{"compound": "3C-SiC", "system": "Fe atom occupying a Si lattice site (Fe(Si))", "method": "DD-RSH-CAM", "remark": "this method missed its lab check", "minimum stable charge state [e]": -1}
{"compound": "Si", "system": "substitutional Cl dopant (Cl(Si))", "method": "r²SCAN with HSE06 band edges", "minimum stable charge state [e]": 0.00}
{"compound": "c-In₂O₃", "system": "Se atom occupying an O lattice site (Se(O))", "method": "r²SCAN with HSE06 band edges", "remark": "a further charge may be stable", "minimum stable charge state [e]": 0.00}
{"compound": "InP", "system": "As interstitial (Asᵢ)", "method": "r²SCAN+rVV10 with HSE06 band edges", "remark": "a lower state may be missing; a further charge may be stable; the guest may have taken a host atom's site", "minimum stable charge state [e]": 0.00}
{"compound": "InAl₇N₈", "space_group": "Cm, no. 8", "system": "Cr atom occupying an Al lattice site (Cr(Al)), chemically ordered alloy, 4b site, 4 N neighbors, mean bond length 1.89 Å", "method": "HSE06 hybrid DFT", "remark": "this method missed its lab check", "minimum stable charge state [e]": -1}
{"compound": "o-HfO₂", "space_group": "Pca2₁, no. 29", "system": "Au interstitial (Auᵢ)", "method": "DD-RSH-CAM", "remark": "a lower state may be missing; the carriers may be the host's own; a further charge may be stable; this method missed its lab check", "minimum stable charge state [e]": -1}
{"compound": "β-Si₃N₄", "system": "Hf atom occupying a Si lattice site (Hf(Si))", "method": "r²SCAN with HSE06 band edges", "remark": "a charge may not be stable; a further charge may be stable; the carriers may be the host's own", "minimum stable charge state [e]": -4}
{"compound": "In₃AlAs₄", "space_group": "P4̄3m, no. 215", "system": "Mo interstitial (Moᵢ), ordered phase of the alloy", "method": "HSE06 hybrid DFT", "remark": "a lower state may be missing; a further charge may be stable; this method missed its lab check", "minimum stable charge state [e]": 0.00}
{"compound": "fluorite CaF₂", "system": "C interstitial (Cᵢ)", "method": "DD-RSH-CAM", "remark": "a lower state may be missing; this method missed its lab check", "minimum stable charge state [e]": -4}
{"compound": "tetragonal PbTiO₃", "space_group": "P4mm, no. 99", "system": "Si atom occupying a Pb lattice site (Si(Pb))", "method": "HSE06 hybrid DFT", "remark": "a lower state may be missing", "minimum stable charge state [e]": 0.00}
{"compound": "HfZrO₄", "space_group": "P1̄, no. 2", "system": "Ge atom occupying a Zr lattice site (Ge(Zr)), ordered phase of the alloy", "method": "DD-RSH-CAM", "minimum stable charge state [e]": -2}
{"compound": "α-GeSe", "space_group": "Pnma, no. 62", "system": "Sb atom occupying a Se lattice site (Sb(Se))", "method": "r²SCAN+rVV10 with HSE06 band edges", "remark": "this method missed its lab check", "minimum stable charge state [e]": -1}
{"compound": "cassiterite (SnO₂)", "system": "Mn atom occupying a Sn lattice site (Mn(Sn))", "method": "HSE06 hybrid DFT", "remark": "this method missed its lab check", "minimum stable charge state [e]": -1}
{"compound": "rhombohedral YOF", "space_group": "R3̄m, no. 166", "system": "Ru interstitial (Ruᵢ)", "method": "HSE06 hybrid DFT", "remark": "a lower state may be missing; this method missed its lab check", "minimum stable charge state [e]": -2}
{"compound": "monoclinic As₂Se₃", "system": "Ga atom occupying an As lattice site (Ga(As)), 4e position, CN = 3 (Se), average neighbour distance 2.42 Å", "method": "DD-RSH-CAM", "remark": "a further charge may be stable; a charge may not be stable; a lower state may be missing", "minimum stable charge state [e]": -2}
{"compound": "alpha-GeTe", "space_group": "R3m, no. 160", "system": "Ti atom occupying a Ge lattice site (Ti(Ge))", "method": "r²SCAN+rVV10 with HSE06 band edges", "remark": "this method missed its lab check", "minimum stable charge state [e]": 0.00}